Calculated properties

We ran RPBE ΔSCF on r2SCAN+rVV10 geometries on a Cl atom (in Cl4Ta; bonded to Ta, and to Ir of the surface; Cl-Ta 2.56 Å, Cl-surface Ir 2.40 Å; one of 2 alike) of reacted TaCl5 (split into Cl4Ta (on Ir and O) and Cl (on Ir)) on (111) surface of iridium with 25% of its fcc hollows occupied by oxygen in a 2×2 superstructure (coverage 0.98 per nm²) (remark: not checked against measurements; other products may be lower) and found that its ΔEB(Cl 2p3/2) + Φ(adsorbate-free surface), relative to the average over 5 Cl bonded to Ta in gaseous TaCl5 is -2.26 eV.
When a Cl atom (bonded to Cu of the surface) of reacted Si(nPr)Cl3 (split into C3H7Cl2Si (on Cu and O) and Cl (on Cu)) on pristine Cu2O(111) (coverage 0.81 per nm²) is calculated with PBEsol ΔSCF on r2SCAN+rVV10 geometries (remark: not checked against measurements; another termination may be more stable; the surface is metastable, as it has a lower form; includes a rearrangement of the slab; other products may be lower), the Cl 2p3/2 core-level shift with respect to Cl bonded to Si in free Si(nPr)Cl3 is -2.93 eV.
We ran HSE06 ΔSCF on r2SCAN+rVV10 geometries on a Cl atom (in ClF; bonded to F, and to O of the surface) of reacted ClF3 (split into ClF (on O) and 2 × F (on Hf)) on bare m-HfO2(001) surface (coverage 0.95 per nm²) (remark: not checked against measurements; the surface is metastable, as it has a lower form; other products may be lower; less sure, as electrons probably drifted into a level that the hole pulls down) and found that its EB(Cl 2p3/2) − EB(Cl 2p3/2 of Cl bonded to 3 F in gas-phase ClF3) is -3.32 eV.
When a Cl atom (bonded to Hf, and to Ga of the surface) of intact adsorbed HfCl4 on pristine In0.5Ga0.5As(110) (coverage 0.69 per nm²) is calculated with r2SCAN ΔSCF on r2SCAN+rVV10 geometries (remark: not checked against measurements; the alloy is an ordered stand-in), the Cl 2p3/2 XPS chemical shift referenced to the Cl atom bonded to Hf in the free HfCl4 molecule is -2.34 eV, the initial-state contribution to the Cl 2p3/2 core-level shift relative to Cl bonded to Hf in gas-phase HfCl4 is -0.32 eV and the final-state relaxation contribution to the Cl 2p3/2 chemical shift from chlorine bonded to hafnium in the free HfCl4 molecule is -2.02 eV.